Relaxed structures from a DFT study of B on Si's site next to P on Si's site in Si2N2O (Cmc21)

They can include metastable forms, forms that only their symmetry keeps from distorting, and reference structures, such as a clean host or a free molecule. Many lattices were held, and may come from another functional. Learned potentials proposed many of the starting structures, and made any amorphous part.

A supercell with the defect (1 B, 32 N, 16 O, 1 P and 30 Si atoms), relaxed in r2SCAN:
80
Lattice="8.8847 5.501 0 4.4423 -8.2515 4.8559 4.4423 2.7505 -9.7118" pbc="T T T"
Si 10.486 4.736 -7.359
Si 7.295 -0.821 -7.278
Si 6.025 1.938 -7.281
Si 11.743 1.945 -7.291
O 8.91 4.362 -7.17
O 4.453 1.617 -7.039
N 11.371 3.461 -6.556
N 6.932 0.689 -6.512
N 10.81 0.698 -6.535
N 6.423 3.444 -6.528
N 15.261 3.431 -6.532
N 10.843 6.194 -6.519
Si 6.011 -1.95 -4.857
Si 10.434 0.828 -4.866
Si 16.158 0.766 -4.868
Si 6.029 3.579 -4.85
Si 11.749 3.58 -4.881
Si 10.474 6.335 -4.85
P 11.745 -1.904 -4.832
Si 7.29 0.829 -4.828
O 8.85 -4.374 -4.621
O 13.162 -1.588 -4.565
O 8.869 1.15 -4.588
O 13.323 3.884 -4.614
N 15.859 -0.796 -4.162
N 11.306 -3.366 -4.12
N 6.933 -0.701 -4.099
N 10.747 -0.737 -4.14
N 15.252 2.028 -4.107
N 6.389 2.087 -4.053
N 11.377 2.06 -4.117
N 10.847 4.824 -4.103
Si 16.198 -0.849 -2.465
Si 6.006 -3.595 -2.432
Si 11.775 -3.557 -2.448
Si 7.303 -0.841 -2.425
Si 10.444 -0.848 -2.423
Si 11.755 1.923 -2.441
Si 10.482 4.685 -2.433
Si 6.049 1.968 -2.349
O 8.877 -1.174 -2.166
O 13.319 1.59 -2.173
O 8.914 4.39 -2.18
O 4.461 1.685 -2.142
N 6.938 -4.837 -1.693
N 6.382 -2.086 -1.672
N 11.392 -2.07 -1.665
N 1.969 0.691 -1.668
N 6.941 0.664 -1.671
N 10.83 0.673 -1.697
N 11.392 3.433 -1.677
N 6.533 3.412 -1.518
Si 7.321 -4.677 -0.016
Si 2.873 -1.917 -0.002
Si 6.017 -1.923 0.001
Si 11.766 -1.933 0.014
Si 1.536 0.834 -0.013
Si 7.331 0.839 -0.01
Si 10.477 0.82 -0.013
B 6.562 3.477 -0.032
O 8.893 -4.338 0.215
O 8.909 1.125 0.226
O 4.445 -1.605 0.252
O 13.34 -1.604 0.25
N 6.514 2.179 0.704
N 6.947 -6.166 0.783
N 6.402 -3.435 0.765
N 11.387 -3.441 0.782
N 1.964 -0.655 0.757
N 6.919 -0.66 0.752
N 10.843 -0.683 0.751
N 11.378 2.077 0.754
Si 5.995 -3.562 2.434
Si 10.449 -0.829 2.42
Si 7.331 -6.309 2.456
Si 11.77 -3.581 2.462
O 4.429 -3.9 2.67
O 8.872 -1.146 2.656
N 11.373 -2.064 3.17
N 6.888 -4.813 3.263

A supercell with the defect (1 B, 32 N, 16 O, 1 P and 30 Si atoms), relaxed in HSE06:
80
Lattice="8.8847 5.501 0 4.4423 -8.2515 4.8559 4.4423 2.7505 -9.7118" pbc="T T T"
Si 10.488 4.738 -7.357
Si 7.293 -0.818 -7.277
Si 6.028 1.94 -7.279
Si 11.741 1.947 -7.29
O 8.91 4.38 -7.18
O 4.454 1.636 -7.05
N 11.359 3.458 -6.551
N 6.921 0.686 -6.506
N 10.822 0.694 -6.53
N 6.436 3.441 -6.523
N 15.273 3.428 -6.527
N 10.856 6.19 -6.514
Si 6.013 -1.952 -4.855
Si 10.436 0.826 -4.865
Si 16.157 0.763 -4.867
Si 11.747 3.577 -4.879
P 11.74 -1.907 -4.83
Si 7.287 0.827 -4.826
Si 6.031 3.577 -4.849
Si 10.476 6.332 -4.849
O 8.851 -4.393 -4.632
O 13.158 -1.606 -4.576
O 8.869 1.131 -4.598
O 13.323 3.863 -4.625
N 15.852 -0.795 -4.158
N 6.38 -3.471 -4.102
N 11.294 -3.363 -4.115
N 6.92 -0.697 -4.093
N 10.759 -0.734 -4.135
N 11.364 2.063 -4.112
N 10.861 4.828 -4.098
N 6.402 2.092 -4.047
Si 16.198 -0.847 -2.464
Si 6.008 -3.592 -2.431
Si 11.773 -3.555 -2.447
Si 7.3 -0.838 -2.423
Si 10.446 -0.845 -2.422
Si 11.752 1.926 -2.44
Si 10.484 4.687 -2.431
Si 6.051 1.972 -2.346
O 8.876 -1.154 -2.178
O 13.319 1.61 -2.187
O 4.461 1.707 -2.157
O 8.913 4.41 -2.193
N 6.926 -4.841 -1.689
N 6.394 -2.089 -1.667
N 11.38 -2.073 -1.66
N 1.982 0.688 -1.662
N 6.927 0.661 -1.666
N 10.841 0.67 -1.692
N 11.379 3.43 -1.672
N 6.545 3.409 -1.511
Si 7.318 -4.679 -0.015
Si 2.871 -1.919 -0.001
Si 6.02 -1.925 0.003
Si 11.764 -1.935 0.016
Si 1.54 0.832 -0.011
Si 7.328 0.838 -0.008
Si 10.479 0.818 -0.012
B 6.566 3.477 -0.027
O 8.893 -4.359 0.203
O 4.445 -1.624 0.242
O 13.34 -1.626 0.239
O 8.909 1.106 0.216
N 6.525 2.183 0.709
N 6.933 -6.162 0.787
N 6.415 -3.431 0.77
N 11.373 -3.436 0.787
N 1.976 -0.651 0.762
N 6.907 -0.655 0.757
N 10.856 -0.679 0.756
N 11.365 2.081 0.759
Si 5.998 -3.56 2.435
Si 10.451 -0.826 2.422
Si 7.328 -6.306 2.458
Si 11.767 -3.579 2.465
O 8.872 -1.128 2.643
O 4.429 -3.881 2.657
N 11.362 -2.068 3.175
N 6.874 -4.817 3.269

A supercell with the defect (1 B, 32 N, 16 O, 1 P and 30 Si atoms), relaxed in PBEsol:
80
Lattice="8.8847 5.501 0 4.4423 -8.2515 4.8559 4.4423 2.7505 -9.7118" pbc="T T T"
Si 10.476 4.728 -7.362
Si 7.307 -0.825 -7.281
Si 6.016 1.928 -7.286
Si 11.75 1.944 -7.294
O 8.906 4.314 -7.151
O 4.445 1.575 -7.036
N 11.387 3.467 -6.564
N 6.952 0.693 -6.52
N 10.8 0.701 -6.544
N 6.398 3.445 -6.538
N 15.247 3.437 -6.542
N 10.815 6.197 -6.526
Si 6.005 -1.94 -4.861
Si 10.444 0.831 -4.868
Si 16.151 0.767 -4.868
Si 6.024 3.583 -4.854
Si 11.753 3.59 -4.883
Si 10.463 6.341 -4.85
P 11.78 -1.907 -4.836
Si 7.301 0.833 -4.83
O 8.84 -4.356 -4.584
O 13.21 -1.598 -4.556
O 8.881 1.165 -4.562
O 13.322 3.929 -4.595
N 15.834 -0.796 -4.171
N 11.322 -3.368 -4.13
N 6.95 -0.703 -4.108
N 10.775 -0.737 -4.148
N 15.229 2.029 -4.117
N 6.379 2.085 -4.061
N 11.399 2.061 -4.125
N 10.822 4.821 -4.109
Si 11.776 -3.568 -2.45
Si 16.191 -0.857 -2.475
Si 6.004 -3.596 -2.434
Si 10.454 -0.853 -2.43
Si 7.317 -0.844 -2.43
Si 11.762 1.923 -2.443
Si 6.041 1.959 -2.355
Si 10.466 4.679 -2.433
O 8.889 -1.21 -2.167
O 8.904 4.342 -2.152
O 4.458 1.624 -2.131
O 13.322 1.56 -2.147
N 6.955 -4.835 -1.704
N 6.375 -2.081 -1.679
N 11.415 -2.07 -1.672
N 1.936 0.698 -1.678
N 6.967 0.67 -1.682
N 10.816 0.678 -1.706
N 11.408 3.44 -1.685
N 6.486 3.418 -1.524
Si 7.325 -4.672 -0.022
Si 2.882 -1.909 -0.005
Si 6.019 -1.913 -0.001
Si 11.769 -1.928 0.015
Si 1.524 0.839 -0.014
Si 10.472 0.829 -0.016
Si 7.334 0.857 -0.012
B 6.486 3.487 -0.036
O 8.892 -4.309 0.239
O 4.451 -1.566 0.271
O 13.335 -1.565 0.28
O 8.91 1.174 0.252
N 1.952 -0.656 0.748
N 6.941 -0.656 0.743
N 10.821 -0.685 0.74
N 11.402 2.075 0.745
N 6.48 2.182 0.693
N 6.959 -6.167 0.774
N 6.391 -3.435 0.756
N 11.401 -3.444 0.775
Si 6 -3.569 2.432
Si 10.445 -0.831 2.417
Si 7.334 -6.319 2.451
Si 11.763 -3.591 2.464
O 4.437 -3.937 2.694
O 8.873 -1.177 2.681
N 11.391 -2.059 3.161
N 6.922 -4.81 3.255

A supercell with the defect (1 B, 32 N, 16 O, 1 P and 30 Si atoms), relaxed in RPBE:
80
Lattice="8.8847 5.501 0 4.4423 -8.2515 4.8559 4.4423 2.7505 -9.7118" pbc="T T T"
Si 10.473 4.719 -7.362
Si 7.311 -0.835 -7.282
Si 6.011 1.92 -7.288
Si 11.756 1.932 -7.294
O 8.909 4.266 -7.137
O 4.446 1.524 -7.017
N 10.768 0.707 -6.554
N 15.218 3.44 -6.551
N 11.415 3.469 -6.572
N 6.976 0.696 -6.529
N 6.375 3.449 -6.546
N 10.791 6.202 -6.535
Si 5.999 -1.932 -4.862
Si 10.431 0.843 -4.87
Si 16.158 0.776 -4.87
Si 6.018 3.594 -4.854
Si 11.76 3.598 -4.883
Si 10.459 6.351 -4.852
P 11.779 -1.887 -4.835
Si 7.303 0.843 -4.832
O 8.84 -4.303 -4.568
O 13.323 3.98 -4.575
O 13.194 -1.519 -4.531
O 8.875 1.229 -4.547
N 15.862 -0.799 -4.178
N 10.725 -0.74 -4.157
N 11.349 -3.372 -4.139
N 6.978 -0.708 -4.117
N 15.202 2.024 -4.126
N 6.346 2.08 -4.07
N 11.424 2.055 -4.134
N 10.797 4.817 -4.12
Si 11.784 -3.575 -2.452
Si 16.199 -0.865 -2.474
Si 5.996 -3.607 -2.436
Si 7.322 -0.855 -2.431
Si 10.442 -0.862 -2.429
Si 6.035 1.948 -2.356
Si 11.768 1.911 -2.445
Si 10.464 4.669 -2.436
O 8.885 -1.265 -2.14
O 13.321 1.503 -2.132
O 4.459 1.571 -2.104
O 8.909 4.288 -2.137
N 6.983 -4.829 -1.713
N 6.344 -2.077 -1.69
N 11.44 -2.064 -1.681
N 1.911 0.702 -1.688
N 6.994 0.673 -1.691
N 10.787 0.682 -1.715
N 11.438 3.444 -1.696
N 6.467 3.42 -1.534
Si 7.333 -4.662 -0.022
Si 2.89 -1.9 -0.007
Si 6.012 -1.905 -0.004
Si 11.777 -1.918 0.012
Si 1.519 0.849 -0.016
Si 10.468 0.837 -0.018
Si 7.344 0.861 -0.013
B 6.5 3.485 -0.043
O 8.893 -4.251 0.258
O 4.451 -1.51 0.288
O 13.337 -1.511 0.296
O 8.913 1.225 0.27
N 6.362 -3.44 0.746
N 1.926 -0.661 0.739
N 6.969 -0.664 0.734
N 10.795 -0.691 0.731
N 11.43 2.07 0.735
N 6.461 2.176 0.685
N 6.99 -6.172 0.765
N 11.431 -3.449 0.763
Si 5.99 -3.576 2.43
Si 10.439 -0.843 2.416
Si 7.341 -6.328 2.451
Si 11.774 -3.599 2.46
O 4.434 -3.991 2.71
O 8.873 -1.235 2.697
N 6.947 -4.804 3.242
N 11.42 -2.055 3.151
